DFT results

[ωB97M-V/SMD//B3LYP-D4 with no outer waters and a literature proton hydration energy] aqueous half-reaction [MoO2F(OH)(H2O)2] + e⁻ ⇌ [MoOF(OH)3]⁻ + H2O (remark: this method missed its lab check; the method's mean absolute error on like measurements is 0.49 V): standard-state reduction potential referenced to SHE = 0.25 V
[r2SCAN-D4//ωB97X-D3(BJ)] reaction NbF4(NCO)(g) + e⁻ → NbF4⁻(g) + NCO(g) (remark: not checked against measurements): thermodynamic threshold energy at 0 K = 2.65 eV
[ωB97X-D3(BJ)] gaseous Se(NH2)(OiPr), name: amido(isopropoxo)selenium: net atomic charge of selenium in the Hirshfeld scheme = 0.17 e, Hirshfeld partial charge on the amido ligand = -0.03 e, Hirshfeld charge on the isopropoxide ligand = -0.14 e
[transition-state theory on HSE06-D3(BJ)//r2SCAN+rVV10] hydroxylated hexagonal La2O3(0001) (10.0 OH/nm²), butanethiol adsorbed, 1.20 nm² cell (remark: not checked against measurements; includes a rearrangement of the surface; the slab has a lower form; the surface has many forms, and lower ones may exist): kB T² d ln k_des/dT for molecular desorption at 250 °C = 0.91 eV, decadic logarithm of the molecular desorption rate constant in s⁻¹ at 150 °C = 6.8, decadic logarithm of the molecular desorption rate constant in s⁻¹ at 250 °C = 8.9, decadic logarithm of the molecular desorption rate constant in s⁻¹ at 350 °C = 10.2, decadic logarithm of the molecular desorption rate constant in s⁻¹ at 450 °C = 11.2
[ωB97X-D3(BJ)] gaseous MgCp(SMe), name: (cyclopentadienyl)(methanethiolato)magnesium: net atomic charge of magnesium in the Hirshfeld scheme = 0.52 e, Hirshfeld charge of the cyclopentadienyl ligand = -0.19 e, Hirshfeld charge on the methanethiolato ligand = -0.33 e
[r2SCAN+rVV10] initially bare rutile SnO2(110), after adsorbing 2.3 HCl per nm², 1.29 nm² cell (remark: from a provisional projection; sensitive to the slab's thickness): ICOHP(Cl-Sn), mean for added Cl bonded to 1 Sn = -5.02 eV, ICOBI_avg (Cl–Sn) for added Cl with 1 Cl–Sn bonds = 0.67
[LAK on r2SCAN geometries] a-In-Zn-O (cation ratio In:Zn = 1:2), O atom (neighbours Zn at 1.96 Å (which has 4 O), In at 2.13 Å (5 O), Zn at 2.18 Å (5 O), In at 2.20 Å (5 O); 2.79 Å from the defect) at an O vacancy (charge +1; the missing O was bonded to 3 In and 2 Zn; nearest metals Zn at 1.8 Å, In at 2.2 Å, In at 2.4 Å, Zn at 2.5 Å and In at 2.7 Å) (remark: a learned potential made the glass; it may ionize in a larger cell; this form is never the stable one in HSE06): atomic s spin population ρs in the PAW sphere = 0.005 electrons, p-electron spin moment of the atom within its PAW sphere = 0.036 electrons
[hybrid DFT (HSE06)] vacant O site near the boundary between non-crystalline HfO2 and non-crystalline Al2O3, 4.2 Å into the amorphous Al2O3 from interface 2, at a site bonded to 3 Al (remark: one site in one model; a nearby site is lower; a lower state of another sort isn't counted; a lower structure may be missing; this method missed its lab check): +2/0 CTL referenced to the VBM of amorphous HfO2 = 3.66 eV, depth of the (+2/0) defect level below the conduction band edge of amorphous HfO2 = 1.89 eV, +2/0 CTL referenced to the VBM of amorphous Al2O3 = 3.58 eV, depth of the (+2/0) defect level below the conduction band edge of amorphous Al2O3 = 1.86 eV
[rev-vdW-DF2] NH2* → NH* + H* on Mo(110) at a NH precoverage of 7.1 nm⁻², 1.12 nm² cell (remark: this method missed its lab check on clean surfaces' barriers; the layer has a lower arrangement that the search missed; the barrier may be too high, as the path starts above the reactants' lowest state; the layer rearranges into a lower form than its reference; the search may have missed a lower arrangement of the layer): transition-state energy relative to the adsorbed reactant = 0.60 eV, coverage-induced shift of the transition-state energy from its clean-surface value, both relative to the gas phase = 0.31 eV
[harmonic transition-state theory on r2SCAN+rVV10//rev-vdW-DF2] dissociation of surface-bound cyclo[C(CH2CH3)(SiI3)CHCHCHCH] into cyclo[C(CH2CH3)(SiI2)CHCHCHCH]* and I* on CoSi2(111) terminated by Si (remark: the same calculation in rev-vdW-DF2 missed its lab check on barriers): log10 k_fwd (s⁻¹) at 200 °C = 9.0, log10 k_fwd (s⁻¹) at 300 °C = 9.7, log10 k_fwd (s⁻¹) at 400 °C = 10.2, log10 of the reverse rate constant in s⁻¹ at 300 °C, per site at unit coverages = -6.3, reactive sticking coefficient at 300 °C (log10) = -2.0
[r2SCAN+rVV10 on rev-vdW-DF2 geometries] bare (0001)-oriented α-Al2O3 substrate, ordered monolayer of the carboxylic acid C3H6O2 (R-COOH → RCOO* + H*, R = ethyl, H* on a surface anion), 5.11 molecules per nm², 1 per cell (remark: this kind of calculation missed its lab check; such changes were mostly too negative): Φ_coated − Φ_uncoated (step in E_vac at zero band bending) = -0.54 eV
[HISS + one-dimensional multiphonon theory with HSE06 coupling] monoclinic HfO2 (P21/c), interstitial Ru, net spin 1 μB at charge +3 and 2 μB at charge +2 (remark: a lower electronic state was found; the spin is unsure; from an extrapolated curve; other routes probably dominate; such values missed their lab check badly, and real capture can be far faster): electron trapping cross-section at room temperature, direct multiphonon mechanism, trap charge +3 before capture = 5.8e-23 cm²
[r2SCAN molecular dynamics] germanium (Ge) (Fd-3m), germanium recoil atom, bonded to 4 Ge, 144-atom cell at 0 K, kicked about 3° off [111], 3° from pointing at a bonded neighbour, on a line that passes 0.1 Å from the Ge atom 2.5 Å ahead (remark: not checked against measurements; from the kinematics of one head-on collision with a free atom): E_min of H ions to transfer Ed (any surviving defect) = 211 eV, E_min of He ions to transfer Ed (any surviving defect) = 57.6 eV, E_min of B ions to transfer Ed (any surviving defect) = 25.3 eV, E_min of F ions to transfer Ed (any surviving defect) = 17.3 eV, E_min of Ar ions to transfer Ed (any surviving defect) = 12.4 eV, E_min of As ions to transfer Ed (any surviving defect) = 11.4 eV
[rev-vdW-DF2] surface reaction CH3NH2_ads → CH2NH2_ads + H_ads on C54-type TiSi2(131) terminated by both Si and Ti atoms (axis convention a < b < c): breaking C-H bond distance at the TS = 1.82 Å, absolute value of the transition-state imaginary frequency, frozen slab = 121 cm-1, net adsorbate charge at the transition state from Bader analysis = -0.52 e, zero-point energy contribution to the forward activation barrier = -0.17 eV
[ωB97M(2)//PBE0-D3(BJ)] gas-phase reaction Ru(EtCp)Me(CO)2 + NH3 → Ru(EtCp)(NH2)(CO)2 + CH4 (remark: not checked against measurements): reaction enthalpy ΔHr at T = 298 K = 12.0 kJ mol⁻¹
[RPBE//rev-vdW-DF2] the reaction SiHCl3* → SiCl3* + H* on Rh(111) (remark: not checked against measurements): ΔE of reaction with adsorbates at infinite separation = -1.54 eV
[rev-vdW-DF2 on r2SCAN+rVV10 geometries] single H2O molecule on freestanding ML h-BN with one O-substituted nanopore (central N + 3 nearest neighbors removed, 6 edge atoms replaced) (remark: r2SCAN+rVV10 missed its lab check on the few such cases measured): adsorption energy E_ads in the physisorbed state (negative when bound) = -0.380 eV
[RPBE//rev-vdW-DF2] *SiHI3 → *SiHI2 + *I on NiSi2(111) (Si-terminated) (remark: not checked against measurements): ΔE of reaction with adsorbates at infinite separation = -1.10 eV
[DFT-PBEsol] L12 Al3Sc Σ5 (310)[001] symmetric tilt boundary with Ti replacing Al, 0.95 solute atoms per nm² (remark: not checked against measurements): most-stable-site segregation energy, bulk Al3Sc same-site reference, negative when bound = -1.42 eV
[transition-state theory on rev-vdW-DF2//r2SCAN+rVV10] bare copper(111), reaction [C2H5S]* + HfCp(NMe2)3 → NMe2* + [C2H5S]Hf(C5H5)(NMe2)2 (HfCp(NMe2)3 = (cyclopentadienyl)tris(dimethylamido)hafnium) at a full inhibitor layer of ethanethiol (bound by EtSH → C2H5S* + ½ H2; 6.1 per nm²), 1.48 nm² cell, gas at 10 Pa (remark: not checked against measurements; a higher saddle may lie on the way; a surface atom is drawn up, over an unknown barrier; an inhibitor lifts off the surface, over an unknown barrier; an unconfirmed saddle; with estimated vibrations): Arrhenius activation energy Ea with the adsorbed state as initial state, T = 250 °C = 2.51 eV, log10 of the first-order rate constant for reaction of the adsorbed species, in s⁻¹, at 250 °C = -14.4, log10 of the backward rate constant (s⁻¹) at 250 °C = 11.1, log10 of the reaction probability at 250 °C = -30.2
[RPBE] titanium mononitride (TiN), V_Ti–Re_Ti center, in the lowest form on its migration path (remark: a rival form or path lies close; not checked against measurements): relaxation volume ΔV_rel = -2.5 Å3
[r2SCAN+rVV10] Wulff shape of antipolar orthorhombic (Pbca) Hf0.5Zr0.5O2, long axis a, with water at a chemical potential of -1.5 eV from a free molecule's energy at 0 K, built from the faces (001), (010), (011), (100), (201), (210), (211) (remark: not checked against measurements): area share of the (211) faces = 64 %, area share of the (100) faces = 9 %, area share of the (001) faces = 13 %, area share of the (010) faces = 14 %, area share of the (011) faces = 0.0 %, area share of the (201) faces = 0.0 %
[rev-vdW-DF2] R-type MoSe2 homobilayer with AbA BcB stacking, sites lettered from the bottom, anions in capitals, in an applied vertical field D/ε0, positive upward, atoms held fixed (remark: not checked against measurements): out-of-plane electronic polarisability per unit area over ε_0 (gradient of the potential step against field) = 11.38 Å
[PBE0-D3(BJ)//ωB97X-D3(BJ)] gaseous AsH2Ph, name: phenylarsine (remark: not checked against measurements): IP_vert = 9.07 eV, IP_ad = 8.30 eV
[DFT (r2SCAN)] amorphous indium gallium zinc oxide with an atomic ratio of In:Ga:Zn = 1:2:1, O atom (of a hydroxyl; neighbours Zn at 2.03 Å (which has 4 O), In at 2.14 Å (6 O), In at 2.44 Å (6 O); H at 0.973 Å; 0.97 Å from the defect) at interstitial H (charge +1; as a hydroxyl; nearest metals Zn at 2.4 Å, In at 2.6 Å, In at 2.6 Å, Ga at 2.9 Å and Ga at 3.0 Å) (remark: such values missed their lab check; a learned potential made the glass): nuclear quadrupole coupling constant C_Q of ¹⁷O = -6.16 MHz, asymmetry ηQ of the quadrupole coupling tensor = 0.76
[ωB97X-D3(BJ)] gas-phase protolysis Ir(EtCp)(chd) + HCl → Ir(chd)Cl + EtCpH, EtCpH: 1-ethylcyclopentadiene, chd: 1,3-cyclohexadiene: distance between the Ir and C atoms of the reacting bond in the first reactant = 2.19 Å, MBO(Ir–C) for the reacting bond in the first reactant = 2.12, net charge on the Ir atom in reactant 1 by Hirshfeld partitioning = 0.15 e, internuclear distance of the reacting H–Cl bond in the second reactant = 1.28 Å, H–Cl Mayer bond order in the second reactant (reacting bond) = 0.99
[scalar-relativistic r2SCAN] free pair of neutral krypton and indium atoms, lowest electronic state found, spin-unrestricted: ⟨S²⟩ value at R = 3.5 Å = 0.76
[HSE06 on r2SCAN geometries] amorphous indium gallium zinc oxide with an atomic ratio of In:Ga:Zn = 1:1:2, O atom (bonded to 1 Ga and 2 Zn; 3.14 Å from the defect) at an O vacancy holding one H (charge +1; as H on metal; the missing O was bonded to 2 Ga and 1 Zn; nearest metals Ga at 1.8 Å, Ga at 2.1 Å, Ga at 3.2 Å, Zn at 3.4 Å and Zn at 3.4 Å) (remark: such values missed their lab check; a learned potential made the glass; includes a lasting rearrangement of the glass): nuclear quadrupole coupling constant C_Q of ¹⁷O = 6.09 MHz
[r2SCAN + one-dimensional multiphonon theory with HSE06 coupling] indium gallium zinc oxide (InGaZnO4) (P2/m), V_In–Li_Zn center, with its cations ordered, on the In site with 6 O neighbours at a mean 2.19 Å, net spin 1 μB at charge -1 and 2 μB at charge -2, in a metastable form at charge -1 (remark: may be a broken-symmetry spin state; one charge is never the lowest (negative U); from an extrapolated curve; such values missed their lab check badly, and real capture can be far faster): electron trapping cross-section at room temperature, direct multiphonon mechanism, trap charge -1 before capture = 1.6e-24 cm²
[rev-vdW-DF2] RuCp2 adsorbed on bare Ti(0001), coverage 0.84 per nm², intact (remark: the same calculation in r2SCAN+rVV10 missed its lab check; the program warned about an electronic state; partly dissociated, with a bond stretched by over 18%; at best metastable, as a reacted form is lower in r2SCAN+rVV10): adsorption energy (negative if bound) = -4.38 eV
[ωB97X-D3(BJ)] intermediate of the gas-phase reaction Al(CH3CH(CH3)O)(CH3)2 + cyclo[OSiH2OSiH2OSiH2] → Al(OSiH2OSiH2OSiH2OCH(CH3)2)(CH3)2, singlet, with both the old and the new bonds; second reactant: a molecular model of a siloxane ring of three Si; surface modeled: silica: S_rel (298 K, 1 bar, separated reactants as zero) = -198.6 J/(mol K), sum of Hirshfeld charges on the atoms of the first reactant = 0.05 e
[rev-vdW-DF2] solid Pd(C8H5F3NO)2 (C8H5F3NO has SMILES [O-]C(=Cc1ccccn1)C(F)(F)F), molecular crystal, space group P-1, 2 formula units per primitive cell (remark: this method missed its lab check on differences between like compounds; this functional's sublimation energies depend on the pseudopotentials): sublimation energy excluding zero-point and thermal contributions = 147.8 kJ mol⁻¹, latent heat of sublimation at 298 K, estimated by subtracting 2RT from the static energy = 142.8 kJ mol⁻¹, static sublimation energy without molecular relaxation = 149.6 kJ mol⁻¹, conformational energy change from the in-crystal to the relaxed gas-phase geometry = -1.9 kJ mol⁻¹